r²SCAN+rVV10 (on a learned potential's structures, which DFT didn't relax again where its forces were small, with any size correction from that potential's own relaxations) predicts that Cs<sub>2</sub>GeF<sub>6</sub> (cesium hexafluorogermanate) (space group Fm-3m, #225) (ion: F, by: vacancy, directions: 1) has an E<sub>m</sub>(V_F) of 2.09 eV.
r²SCAN (on a learned potential's structures, which DFT didn't relax again where its forces were small, with any size correction from that potential's own relaxations) predicts that F<sub>2</sub>Hg<sub>3</sub>S<sub>2</sub> (space group I2<sub>1</sub>3, #199) (ion: F, by: vacancy, directions: 1) has an E<sub>m</sub>(V_F) of 0.31 eV.
r²SCAN+rVV10 (on a learned potential's structures, which DFT didn't relax again where its forces were small, with any size correction from that potential's own relaxations) gives TlTbF6 (space group Amm2) (ion: F, by: vacancy, directions: 1) an E<sub>m</sub>(V_F) of 0.20 eV.